Simulation summary

| formula | symmetry | functional | result |
|---|---|---|---|
| Ag3BeF5 | I4/mcm | DFT-r2SCAN | avg. Bader vol. (Ag) 17.1 Å^3; avg. Bader vol. (Be) 1.3 Å^3; avg. Bader vol. (F) 11.9 Å^3 |
| Sr3Th2NpN6 | C2/m | DFT-r2SCAN | net spin moment 0.2 μB/atom |
| NiRu2Ir3 | P2_1/m | DFT-r2SCAN | plasma energy ħω_p 4.82 eV; root mean square (RMS) electron velocity on the Fermi surface 3.68 ×10⁵ m/s; ρ·λ 8.53 ×10⁻¹⁶ Ω m²; minimum plasma energy ħω_p 4.27 eV; largest intraband plasma frequency 5.48 eV; electrical resistivity times electron mean free path (ρ·λ) for transport along the best axis 7.04 ×10⁻¹⁶ Ω m² |
| Ba6BiSe4 | Cmcm | r2SCAN+rVV10 | shortest Ba–Se bond length 3.23 Å; shortest Ba–Bi bond length 3.53 Å |
| Ni2ZnSi | P4/mmm | DFT-r2SCAN | ΔE_f -0.4 eV atom⁻¹ |
| Ba2Sr3Mg4 | P-3m1 | DFT-r2SCAN | on-site magnetic moment m_Ba 0.04 μ_B |
| Sr3Ag4In4 | Immm | DFT-r2SCAN | L* (CIELAB colour) 81; CIELAB a* -2; b* value 1; chroma C* 2 |
| CaY2Cu3 | P4/mmm | DFT-r2SCAN | reflectance at 450 nm 31 %; reflectance at 550 nm 42 %; reflectance at 633 nm 50 %; reflectance at 650 nm 56 % |
| YIrAl4Ge2 | R-3m | DFT-r2SCAN | germanium 4s occupation number per atom 1.3; centre of gravity of the occupied Ge 4s states with respect to the Fermi energy -8.81 eV; germanium 4p occupation number per atom 3.2; centre of gravity of the occupied Ge 4p states with respect to the Fermi energy -2.78 eV |
| Pd3Zn | I4/mmm | DFT-r2SCAN | elastic constant C11 191 GPa; elastic constant C12 159 GPa; elastic constant C13 156 GPa; elastic constant C33 205 GPa; elastic constant C44 74.0 GPa; elastic constant C66 56.4 GPa |
| LiRuCl2F4 | P-42_1m | r2SCAN+rVV10 | density-of-states mass of conduction electrons 7.5 m_0; N_C (300 K) 5.2e+20 cm^-3; energy offset of the next same-spin conduction band 0.03 eV; effective mass of a hole (m*_h) 16 m_0; valence-band density-of-states effective mass 9.6 m_0; effective density of states in the valence band at 300 K 7.5e+20 cm^-3 |
| SrPdPtP | Imm2 | DFT-r2SCAN | plasma energy ħω_p 4.36 eV; root mean square (RMS) electron velocity on the Fermi surface 6.88 ×10⁵ m/s; ρ·λ 18.5 ×10⁻¹⁶ Ω m²; minimum plasma energy ħω_p 2.40 eV; largest intraband plasma frequency 5.64 eV; electrical resistivity times electron mean free path (ρ·λ) for transport along the best axis 12.4 ×10⁻¹⁶ Ω m² |
| SrMgAgGe2 | I-4m2 | DFT-r2SCAN | interband ε_2 at 0.5 eV 9.7; interband ε_2 at 0.75 eV 7.7; interband ε_2 at 1 eV 7.1; interband ε_2 at 1.25 eV 11; interband ε_2 at 1.5 eV 13; interband ε_2 at 2 eV 15 |
| La2CoAgGa | P2_1/m | DFT-r2SCAN | distance between nearest cobalt atoms 2.43 Å; shortest Co–Ga bond length 2.43 Å; shortest La–Co bond length 2.59 Å; shortest Ag–Ga bond length 2.74 Å |
| Cs2PtICl3 | Amm2 | r2SCAN+rVV10 shifted to the HSE06 gap | direct absorption onset at α = 1 μm⁻¹ 3.89 eV; computed absorption onset relative to the band gap 0.95 eV; direct absorption onset at α = 10 μm⁻¹ 4.88 eV; direct absorption coefficient at 589 nm 0.00 per μm; ideal solar cell efficiency for a 0.5 μm thick absorber with direct absorption only 0.7 % |
| CaMgRh | P-62m | DFT-r2SCAN | rhodium 4d occupation number per atom 9.1; centre of gravity of the occupied Rh 4d states with respect to the Fermi energy -1.68 eV |